DFT results

According to DD-RSH-CAM, substitutional S on the O site (SO) in C-type scandium oxide (remark: the host's gap may be too wide) has a transition level (4+/2+) above Ev of 2.41 eV, a transition level (4+/2+) below Ec of 4.87 eV, a transition level (2+/0) above Ev of 2.85 eV and a transition level (2+/0) below Ec of 4.42 eV. At the HISS level, a pair made of interstitial H and interstitial Fe (H(i)–Fe(i)) in silicon (total magnetic moment 2 μB for q = +1 and 3 μB for q = 0, metastable configuration at q = +1) (remark: this method missed its lab check) shows a donor level (+/0) above Ev of 0.38 eV and a donor level (+/0) below Ec of 1.04 eV. At the r2SCAN meta-GGA level, substitutional Os on the Si site (OsSi) in beta-silicon nitride (total magnetic moment 2 μB for q = -4 and 1 μB for q = -5, metastable configuration at q = -4) (remark: one charge is never the lowest (negative U); an unsure charge correction; this method missed its lab check) shows a transition level (4−/5−) above Ev of 3.52 eV and a transition level (4−/5−) below Ec of 1.47 eV. According to dielectric-dependent range-separated hybrid r²SCAN, interstitial N inside the layer in free-standing monolayer ZrNCl (β) (remark: the defect holds the carrier little better than the perfect sheet does; such values missed their lab check) has a double donor level (2+/+) above Ev of 0.47 eV, a double donor level (2+/+) below Ec of 3.41 eV and a (+2/+1) transition level referenced to vacuum of -7.50 eV. According to r²SCAN+rVV10, Cl_O point defect in suspended monolayer SnO (remark: the same atoms are lower as another defect; such values missed their lab check) has a donor level (+/0) above Ev of 1.79 eV, a donor level (+/0) below Ec of 1.62 eV, a (+1/0) transition level referenced to vacuum of -4.06 eV, an acceptor level (0/−) above Ev of 2.50 eV, an acceptor level (0/−) below Ec of 0.92 eV and a (0/-1) transition level referenced to vacuum of -3.36 eV. At the HSE06 on r²SCAN geometries level, interstitial Cu in amorphous Nb2O5 (cell average, taking the minimum-energy configuration from each cell) (remark: not checked against measurements; a learned potential made the glass) shows a double donor level (2+/+) above Ev of 2.74 eV. At the rev-vdW-DF2 level, Cu substituting for W in free-standing monolayer 2H-WSe2 (remark: such values missed their lab check) shows a double acceptor level (−/2−) above Ev of 1.84 eV, a double acceptor level (−/2−) below Ec of -0.24 eV and a (-1/-2) transition level referenced to vacuum of -3.47 eV. According to DD-r²SCAN, interstitial Ir (Ir(i)) in alpha-quartz silica (total magnetic moment 2 μB for q = +1 and 1 μB for q = 0, metastable configuration at q = +1) has a donor level (+/0) above Ev of 6.15 eV and a donor level (+/0) below Ec of 4.44 eV. According to r²SCAN+rVV10+SOC, Se substitutional at the Sn site of freestanding single-layer 1T-SnSe2 (remark: one charge is never the lowest in HSE06 (negative U); such values missed their lab check) has a donor level (+/0) above Ev of -0.81 eV, a donor level (+/0) below Ec of 1.89 eV and a (+1/0) transition level referenced to vacuum of -7.11 eV. At the r2SCAN meta-GGA level, substitutional Fe on the Si site (FeSi) in zinc-blende silicon carbide (most stable configuration of each charge state) (remark: not checked against measurements) shows an acceptor level (0/−) above Ev of 0.93 eV, a rate of change with pressure of ET − EV for the (0/-1) level of 10 meV/GPa and a shift per unit pressure of the (0/-1) trap depth measured from the conduction band edge, EC − ET of -13 meV/GPa. At the r2SCAN meta-GGA level, interstitial Mo in amorphous Si2N2O (cell average, taking the minimum-energy configuration from each cell) (remark: not checked against measurements; a learned potential made the glass; the guest binds to a flaw of the glass in some cells) shows a double donor level (2+/+) above Ev of 0.62 eV and a donor level (+/0) above Ev of 1.45 eV. At the HSE06 hybrid DFT level, interstitial Co (Co(i)) in bromellite (beryllium oxide) (remark: a lower state may be missing; less sure for a partly filled d or f shell; the host's gap may be too narrow; this method missed its lab check) shows a donor level (+/0) above Ev of 6.67 eV, a donor level (+/0) below Ec of 2.90 eV, an acceptor level (0/−) above Ev of 7.24 eV and an acceptor level (0/−) below Ec of 2.33 eV. According to G0W0 from r²SCAN + r²SCAN relaxation energies, Na on B's site in cubic BAs in F-43m (remark: not converged with the cell's size; may be too deep; not checked against measurements) has a donor level (+/0) above Ev of 0.50 eV. According to dielectric-dependent range-separated hybrid r²SCAN, the Mo vacancy–H adatom complex in freestanding monolayer 2H-MoTe2 (remark: the defect holds the carrier little better than the perfect sheet does; the same atoms are lower as another defect; such values missed their lab check) has a double acceptor level (−/2−) above Ev of 1.83 eV, a double acceptor level (−/2−) below Ec of 0.07 eV and a (-1/-2) transition level referenced to vacuum of -3.57 eV. According to r²SCAN with HSE06 band edges, substitutional Ga on the Zr site (GaZr) in monoclinic zirconia (remark: the host's gap may be too narrow; the carriers probably lie mostly on the host's atoms; this method missed its lab check) has a transition level (+/−) above Ev of 1.02 eV and a transition level (+/−) below Ec of 4.18 eV. According to r²SCAN with HSE06 band edges + a polaron self-interaction correction, substitutional Mg on the B site (MgB) in Al7BN8 in Cm, no. 8 (chemically ordered alloy) (remark: the host's gap may be too narrow; this method missed its lab check) has an acceptor level (0/−) above Ev of 0.77 eV and an acceptor level (0/−) below Ec of 4.31 eV. At the HSE06 hybrid DFT level, La on Al's site in alpha-AlF3 in R-3c (remark: less sure for a partly filled d or f shell; a charge may not be stable; the host's gap may be too narrow) shows a donor level (+/0) above Ev of 0.52 eV and a donor level (+/0) below Ec of 10.01 eV. According to r²SCAN+rVV10+SOC, Ni substituting for Se in free-standing monolayer 2H-MoSe2 (remark: such values missed their lab check) has a double acceptor level (−/2−) above Ev of 2.18 eV, a double acceptor level (−/2−) below Ec of -0.72 eV and a (-1/-2) transition level referenced to vacuum of -3.30 eV. At the r²SCAN+rVV10 with HSE06 band edges + a hydrogenic model with r²SCAN's band mass level, substitutional Si on the In site (SiIn) in In3AlAs4 in P-43m, no. 215 (chemically ordered alloy) (remark: spin-orbit coupling matters here, and is left out; this method missed its lab check) shows a donor level (+/0) above Ev of 1.03 eV and a donor level (+/0) below Ec of 0.00 eV. According to r²SCAN with HSE06 band edges, interstitial N in rutile GeO2 in P42/mnm (remark: a lower state may be missing; the host's gap may be too narrow) has a donor level (+/0) above Ev of 1.70 eV, a donor level (+/0) below Ec of 2.05 eV, an acceptor level (0/−) above Ev of 3.05 eV and an acceptor level (0/−) below Ec of 0.71 eV. At the DD-RSH-CAM level, substitutional Br on the O site (BrO) in HZO in P-1, no. 2 (ordered alloy, host site 2i (neighbors: 1 × Hf, 2 × Zr, 1 × O, ⟨d⟩ = 2.20 Å)) (remark: a lower state may be missing; this method missed its lab check) shows a donor level (+/0) above Ev of 5.61 eV and a donor level (+/0) below Ec of 0.90 eV. According to HSE06 hybrid DFT, a complex of Mo-site vanadium and a neighboring hydrogen adatom in freestanding single-layer 2H-MoS2 (remark: such values missed their lab check) has a donor level (+/0) above Ev of -0.15 eV, a donor level (+/0) below Ec of 2.37 eV, a (+1/0) transition level referenced to vacuum of -6.53 eV, an acceptor level (0/−) above Ev of 2.12 eV, an acceptor level (0/−) below Ec of 0.10 eV and a (0/-1) transition level referenced to vacuum of -4.26 eV. At the HSE06 hybrid DFT level, interstitial Mo (Mo(i)) in aluminum nitride (remark: a lower state may be missing; less sure for a partly filled d or f shell; the host's gap may be too narrow; the guest may have taken a host atom's site; this method missed its lab check) shows a transition level (4+/3+) above Ev of 0.57 eV and a transition level (4+/3+) below Ec of 5.03 eV. At the DD-RSH-CAM + a hydrogenic model with r²SCAN's band mass level, N on Te's site in ZnTe in F-43m (remark: spin-orbit coupling matters here, and is left out; this method missed its lab check) shows an acceptor level (0/−) above Ev of 0.07 eV and an acceptor level (0/−) below Ec of 2.73 eV. At the dielectric-dependent range-separated hybrid r²SCAN level, As substitutional at the Sn site of freestanding single-layer 1T-SnS2 (remark: such values missed their lab check) shows a donor level (+/0) above Ev of 1.42 eV, a donor level (+/0) below Ec of 2.17 eV, a (+1/0) transition level referenced to vacuum of -6.61 eV, an acceptor level (0/−) above Ev of 2.13 eV, an acceptor level (0/−) below Ec of 1.46 eV and a (0/-1) transition level referenced to vacuum of -5.90 eV. At the DD-r²SCAN level, a pair made of an O vacancy and substitutional N on the O site (VO–NO) in hexagonal lanthanum oxide in P-3m1, no. 164 (most stable configuration of each charge state) (remark: its two charges lie on unlike sites or axes; not checked against measurements) shows a donor level (+/0) above Ev of 4.28 eV, a rate of change with pressure of ET − EV for the (+1/0) level of 14 meV/GPa and a shift per unit pressure of the (+1/0) trap depth measured from the conduction band edge, EC − ET of -11 meV/GPa. According to DD-RSH-CAM, interstitial W (W(i)) in cubic boron nitride (remark: a lower state may be missing; not converged with the cell's size; spin-orbit coupling matters here, and is left out; less sure for a partly filled d or f shell; this method missed its lab check) has a triple donor level (3+/2+) above Ev of 2.00 eV, a triple donor level (3+/2+) below Ec of 4.54 eV, a double donor level (2+/+) above Ev of 2.29 eV, a double donor level (2+/+) below Ec of 4.25 eV, a donor level (+/0) above Ev of 2.89 eV and a donor level (+/0) below Ec of 3.66 eV. According to DD-RSH-CAM + a hydrogenic model with r²SCAN's band mass, interstitial Zn (Zn(i)) in zinc-blende cadmium sulfide (remark: a lower state may be missing; this method missed its lab check) has a double donor level (2+/+) above Ev of 2.57 eV, a double donor level (2+/+) below Ec of 0.11 eV, a donor level (+/0) above Ev of 2.65 eV and a donor level (+/0) below Ec of 0.03 eV. According to DD-RSH-CAM, interstitial Mn in beta-Ga2O3 in C2/m (remark: a lower state may be missing; less sure for a partly filled d or f shell; an unsure finite-size correction; the carriers may be the host's own; a charge may not be stable; the host's gap may be too wide; this method missed its lab check) has a transition level (6+/4+) above Ev of 0.44 eV and a transition level (6+/4+) below Ec of 5.31 eV. At the DD-RSH-CAM level, substitutional F on the As site (FAs) in aluminum arsenide shows a transition level (2+/0) above Ev of 0.91 eV and a transition level (2+/0) below Ec of 1.32 eV. According to PBEsol on r²SCAN geometries, Tl_i in CDO (SiCOH), CH3/Si = 2/3 (cell average, taking the minimum-energy configuration from each cell) (remark: not checked against measurements; the glass is a bond-switching model; charge or spin leaves the guest in some cells; inside a band) has a double donor level (2+/+) above Ev of -1.44 eV. According to HSE06 hybrid DFT, a-In-Ga-Zn-O (In:Ga:Zn = 1:1:2) containing an O_i defect (at a site where it rests at charge 0 as a peroxide ion, with O bonded to Ga at 2.13 Å, Zn at 2.16 Å, In at 2.22 Å, and O bonded to Ga at 1.91 Å, Zn at 2.10 Å, Zn at 2.11 Å) (remark: a learned potential made the glass; not checked against measurements, and a related check on crystals missed; one site in one model; includes a lasting rearrangement of the glass) has a transition level (0/2−) above Ev of 1.51 eV.